{"compound": "Pd", "system": "biaxial ε∥ = -1.5%, (111) plane", "method": "GFN1-xTB (tight binding)", "strain energy [meV per atom]": 1.113, "average of the two in-plane principal stresses (tension taken as positive) [GPa]": -1.181}
{"compound": "monoclinic Ba2Si3O8", "space_group": "P21", "system": "biaxial ε∥ = +1.5%, (001) plane", "method": "r²SCAN", "strain energy [meV per atom]": 2.258, "average of the two in-plane principal stresses (tension taken as positive) [GPa]": 1.524}
{"compound": "orthorhombic MnAu5", "space_group": "Pmmn", "system": "(100) biaxial strain, ε∥ = +2.4%, ε⊥ = 0", "method": "GGA-PBEsol", "remark": "doubtful", "strain energy [meV per atom]": 17.61}
{"compound": "monoclinic Pb2CdSn3S6", "space_group": "C2/m", "system": "ε = -3% along [100], all other strain components zero", "method": "PET-OMAD-S (machine-learned potential)", "strain energy [meV per atom]": 8.814, "stress along the uniaxial loading direction (positive for tension) [GPa]": -4.209}
{"compound": "cubic Ru7Co", "space_group": "Fm-3m", "system": "biaxial ε∥ = -1.6%, (001) plane", "method": "PET-OMat-S (machine-learned potential)", "strain energy [meV per atom]": 9.543, "average of the two in-plane principal stresses (tension taken as positive) [GPa]": -7.375}
{"compound": "β-Li3TaO4", "system": "ε = +2% along [001], all other strain components zero", "method": "MACE-MPA-0 (machine-learned potential)", "strain energy [meV per atom]": 2.428, "stress along the uniaxial loading direction (positive for tension) [GPa]": 3.859}
{"compound": "LiNbFeSn", "space_group": "F-43m", "system": "-0.5% biaxial strain in the (001) plane", "method": "PET-OMat-S (machine-learned potential)", "strain energy [meV per atom]": 0.584, "average of the two in-plane principal stresses (tension taken as positive) [GPa]": -1.290}
{"compound": "tetragonal Y5Cu4Ga", "space_group": "P4/mmm", "system": "ε_[001] = -1.2%, uniaxial", "method": "PET-MAD-S 1.6 (machine-learned potential)", "strain energy [meV per atom]": 0.729, "stress along the uniaxial loading direction (positive for tension) [GPa]": -0.945}
{"compound": "4H-Ge", "system": "+1.5% [0001]/[11-20] shear strain", "method": "GGA-PBEsol", "strain energy [meV per atom]": 0.597, "shear stress [GPa]": 0.572}
{"compound": "trirutile MgTa2O6", "system": "biaxial ε∥ = -3%, (001) plane", "method": "MACE-MPA-0 (machine-learned potential)", "strain energy [meV per atom]": 22.53, "average of the two in-plane principal stresses (tension taken as positive) [GPa]": -10.57}
{"compound": "rhombohedral ordered GeS0.25Te0.75", "space_group": "R3m", "system": "biaxial ε∥ = +1%, (0001) plane", "method": "OFR2", "strain energy [meV per atom]": 0.778, "average of the two in-plane principal stresses (tension taken as positive) [GPa]": 0.662}
{"compound": "monoclinic ZrMoWO8", "space_group": "Cm", "system": "ε_[010] = +0.75%, uniaxial", "method": "MS1", "strain energy [meV per atom]": 0.248, "stress along the uniaxial loading direction (positive for tension) [GPa]": 0.663}